Simulation summary

According to r²SCAN with HSE06 band edges, a PtGe₂/Si(100) stack has a Schottky barrier to the conduction band of 0.72 eV and a Schottky barrier to the valence band of 0.40 eV. At the HSE level, Si→B substitution at the TiN(111)∥4H-SiC(0001) interface (3.05×10¹⁴/cm²) (remark: the cell has a built-in field; an idealized interface; the same calculation in r2SCAN failed its lab check on Si and Ge) shows an n-type SBH of 2.82 eV and a SBH for holes of 0.31 eV. At the r²SCAN with HSE06 band edges level, a LaPd₅/O-terminated diamond(110) stack (remark: this method failed its lab check) shows a Schottky barrier to the conduction band of 3.75 eV and a Schottky barrier to the valence band of 1.55 eV. At the r²SCAN+rVV10 with HSE06 band edges level, 1L h-BN supported on In(001) shows a Schottky barrier to the conduction band of 2.541 eV and a Schottky barrier to the valence band of 3.08 eV.